DFT results

r²SCAN+rVV10 predicts that F/Al(110) with 8.9 F atoms nm⁻² adsorbed on the originally clean surface (surface area of 0.90 nm² per cell) (remark: a rebuilt layer, which a real surface needn't reach; from a provisional projection) has a mean F-Al ICOHP (added F bonded to 2 Al, with at least one of those over 0.6 Å above it) of -4.83 eV and a mean F-Al bond order ICOBI (added F bonded to 2 Al, with at least one of those over 0.6 Å above it) of 0.37.

r²SCAN+rVV10 predicts that initially bare amorphous Al2O3, after adsorbing 0.9 HF per nm² (1.11 nm² cell) (remark: a rebuilt layer, which a real surface needn't reach; from a provisional projection; one patch of a glass that a learned potential made) has a mean F-Al ICOHP (added F bonded to 1 Al) of -7.61 eV and a mean F-Al bond order ICOBI (added F bonded to 1 Al) of 0.65.